Simulation summary

hexagonal lanthanum sesquioxide, yttrium–oxygen complex (Y_La–O_i), charge -2, at a 4-fold site of O, C1 symmetry
functional: HSE06 at r2SCAN's lattice
remark: the structure may be metastable in r2SCAN
O–Y bond length at the defect: 2.200 angstrom

amorphous Ga2O3, O atom (bonded to 3 Ga; 3.48 Å from the defect) at an O vacancy (charge +2; the missing O was bonded to 4 Ga; nearest metals Ga at 2.0 Å, Ga at 2.1 Å, Ga at 2.5 Å, Ga at 2.7 Å and Ga at 3.1 Å)
functional: HSE06 on r2SCAN geometries
remark: such values missed their lab check; a learned potential made the glass
¹⁷O C_Q: 6.59 MHz

amorphous In-Ga-Zn oxide (In:Ga:Zn = 5:1:3), O atom (bonded to 3 In and 1 Zn at 2.05 to 2.40 Å), defect-free, quenched sample 5
functional: HSE06 on r2SCAN geometries
remark: such values missed their lab check; a learned potential made the glass; the sign means little, as η is near 1
¹⁷O C_Q: 2.03 MHz

hydroxylated (-111) surface of monoclinic HfO2 with 2.3 terminal OH/nm² and 2.3 bridging OH/nm², band of the C-H stretch of CH3 bonded to C (mixed with the C-H stretch of CH2 bonded to C and Ga; one mode per cell) at the reacting site after the step O-H* + GaEt3 → O-GaEt2* + C2H6, 1.3 nm² cell
functional: r2SCAN+rVV10
remark: such values missed their lab check in r2SCAN+rVV10; the product may have lower forms
harm. freq.: 3039 cm⁻¹
Morse-estimated fundamental ν_01: 2904 cm⁻¹
harmonic vibrational frequency upon H-to-D isotopic substitution: 2240 cm⁻¹

gaseous BBr3(PMe3), name: tribromo(trimethylphosphine)boron
functional: G0W0@ωB97X-D3(BJ)//ωB97X-D3(BJ)
remark: not checked against measurements
binding energy of the occupied level numbered 12 from the HOMO, degenerate sets counted once: 23.1 eV
binding energy of the occupied level numbered 13 from the HOMO, degenerate sets counted once: 23.6 eV
binding energy of the occupied level numbered 14 from the HOMO, degenerate sets counted once: 24.2 eV
binding energy of the occupied level numbered 15 from the HOMO, degenerate sets counted once: 25.7 eV

ZrSSe (Se-Zr-S from the top) on PtSe2 halfway between AbC AcB and AbC BaC stacking, sites lettered from the bottom, anions in capitals, strained to a common lattice
functional: optB86b-vdW
remark: not checked against measurements
electrostatic potential difference (vacuum above minus vacuum below): -25.7 mV

aqueous cleavage of the Si-N bond of Si(SiH3)2(NH2)-NHSiH3 (a cluster model of silicon-rich nitride) by F⁻, 3 further explicit waters, etchant at 1 mol/L, associative path
functional: r2SCAN-D4/SMD//B3LYP-D4
remark: this method missed its lab check; the change with temperature is unreliable; rough, as its top isn't a saddle; ωB97M-V's Si-N barriers are far below those from measured etch rates
log10 of the Eyring rate constant per bond (s⁻¹) at 80 °C and 1 M etchant: 0.8

a-SiO2 with 2.1 OSiMe3 nm⁻² and 2.1 OH nm⁻², one impact of a neutral 25 eV Ar atom, incident along the normal, on a line that passes 1.65 Å from H 1.5 Å above the top and 0.92 Å from O 1.2 Å below the top, slab at 0 K, depths below the host's highest atom, negative above it
functional: r2SCAN molecular dynamics
remark: one trajectory, not a mean; a learned potential made the glass
projectile–nearest-atom separation at 37.4 fs: 1.81 angstrom
projectile–nearest-atom separation at 40 fs: 1.77 angstrom
projectile–nearest-atom separation at 77 fs: 2.35 angstrom
projectile–nearest-atom separation at 136.3 fs: 2.38 angstrom
projectile–nearest-atom separation at 225 fs: 2.55 angstrom
projectile–nearest-atom separation at 330.9 fs: 2.31 angstrom